Simulation summary

Cd3InO4 in I-42m; r2SCAN meta-GGA; net magnetization: 0.0 Bohr magnetons per atom